First-principles data

We ran ωB97M-V//r2SCAN+rVV10 on the reaction O-H* + O-Ti(OtBu)3* → (O)2Ti(OtBu)2* + tBuOH (later ligand exchange; following O-H* + Ti(OtBu)4 → O-Ti(OtBu)3* + tBuOH; the grafted Ti is bonded to one O and one OH of the surface) on OH-terminated anatase TiO<sub>2</sub>(001) with 4.7 terminal OH groups per nm² (1.28 nm² cell) (remark: r2SCAN+rVV10 missed its lab check on barriers; the path ends above the lowest product, and the step's own rise may be far lower) and found that its ΔE‡_overall, largest rise from any state to a subsequent one, desorption step included is 1.53 eV.

When the etch step *OH + *OH → *O + H2O(g) (H2O forming from OH and a neighbouring OH; once the site has reacted with 2 HBr) on adsorbate-free hexagonal La<sub>2</sub>O<sub>3</sub>(0001) (1.20 nm² cell) is calculated with r2SCAN+rVV10 (remark: not checked against measurements; a higher saddle may lie on the way; includes a rearrangement after desorption; the initial surface may have a lower form), the ΔE<sub>overall</sub> (maximum of later-state minus earlier-state energy, incl. desorption) is 1.60 eV.

We ran BEEF-vdW on rescaled rev-vdW-DF2 geometries on inward O diffusion at the tetragonal MoSi<sub>2</sub>(110) surface with Mo/Si termination (1.9 O atoms/nm², from its most stable site up to 2.15 Å deep to that 2.15 to 4.3 Å deep) (remark: not checked against measurements; a host atom moved far off its site) and found that its overall activation energy (no ZPE) is 2.58 eV.

We ran r2SCAN+rVV10 on rescaled rev-vdW-DF2 geometries on outward diffusion of S at the stepped Rh(211) surface (1.4 S atoms/nm², from its most stable site up to 2.15 Å deep to that on the surface) (remark: not checked against measurements; the slab may have a lower magnetic state; a host atom moved far off its site; the saddle leads to a state with a displaced host atom) and found that its overall activation energy (no ZPE) is 0.21 eV.

When the reaction O-Ti(OiPr)3* + H2O → O-Ti(OH)(OiPr)2* + iPrOH (co-reactant's ligand exchange; following O-H* + Ti(OiPr)4 → O-Ti(OiPr)3* + iPrOH; the grafted Ti is bonded to two O and one OH of the surface) on amorphous Ta2O5 with 4.7 OH per nm² (1.27 nm² cell) is calculated with HSE06-D3(BJ)//r2SCAN+rVV10 (remark: r2SCAN+rVV10 missed its lab check on barriers; one patch of a glass that a learned potential made; the barrier may be largely the molecule's release from another site; the path ends above the lowest product, and the step's own rise may be far lower), the ΔE‡_overall, largest rise from any state to a subsequent one, desorption step included is 1.70 eV.

When the reaction O-H* + HfCl4 → O-HfCl3* + HCl (first ligand exchange) on hydroxylated monoclinic HfO<sub>2</sub>(-111) with 2.3 terminal and 2.3 bridging OH/nm² (1.31 nm² cell) is calculated with r2SCAN+rVV10 (remark: this method missed its lab check on barriers), the ΔE‡_overall, largest rise from any state to a subsequent one, desorption step included is 1.27 eV.

When the reaction SiH2Cl* + H* → SiH2* + HCl(g) (elimination from an adsorbed fragment; the group's Cl leaves with the other site's H) at neighbouring atoms of two dimers in one row (Ge-SiH2Cl and Ge-H) on otherwise H-covered Ge(001)-2×1 (2.56 nm² cell) is calculated with HSE06-D3(BJ)//r2SCAN+rVV10 (remark: not checked against measurements; the path ends above the lowest product, and the step's own rise may be far lower; the path's product lies well above the lowest), the ΔE‡_overall, largest rise from any state to a subsequent one, desorption step included is 2.99 eV.

We ran rev-vdW-DF2 on N out-diffusion at the Cu(110) surface (1.8 N atoms/nm², from its most stable site 2.15 to 4.3 Å deep to that up to 2.15 Å deep) (remark: this method missed its lab check; a whole plane shifted sideways, so it may depend on the slab's size) and found that its overall activation energy (no ZPE) is 0.68 eV, its zero-point energy (ZPE) contribution to the activation barrier is -0.03 eV and its prefactor of the rate constant at 300 °C is 1.1e+13 s⁻¹.

When P penetration into Ti<sub>5</sub>Si<sub>3</sub>(0001) (Si/Ti termination) (2.1 P atoms/nm², from its most stable site on the surface to that up to 2.15 Å deep) is calculated with rev-vdW-DF2 (remark: not checked against measurements), the overall activation energy (no ZPE) is 2.23 eV, the zero-point energy (ZPE) contribution to the activation barrier is 0 eV and the prefactor of the rate constant at 300 °C is 3e+12 s⁻¹.

When the reaction O-H* + SiH2(NEt2)2 → O-SiH2(NEt2)* + HNEt2 (first ligand exchange) on hydroxylated monoclinic ZrO2(-111), with 4.5 bridging OH per nm² (1.33 nm² cell) is calculated with ωB97M-V//r2SCAN+rVV10 (remark: r2SCAN+rVV10 missed its lab check on barriers; a higher saddle may lie on the way; the path ends above the lowest product, and the step's own rise may be far lower), the ΔE‡_overall, largest rise from any state to a subsequent one, desorption step included is 1.41 eV.